First-principles data

bixbyite diindium trioxide in Ia-3, Rh-on-In substitution, charge +1, spin 1/2, on the In site with 6 O at a mean 2.18 Å, about Ci symmetry, nucleus: O with 1 Rh at 1.99 Å and 3 In at 2.22 to 2.29 Å, 1.99 Å from the atom with the most spin, mean of 2 alike by hybrid DFT (HSE06) → ¹⁷O Fermi contact term -5.18 MHz, anisotropic part b of the ¹⁷O hyperfine interaction (A∥ = a_iso + 2b) -11.4 MHz, quadrupolar coupling constant χ of oxygen-17 -4.33 MHz, electric field gradient asymmetry parameter 0.33, spin density integrated over the atom's Voronoi cell 0.061 electrons, s-projected spin magnetization within the atom's PAW sphere 0.001 electrons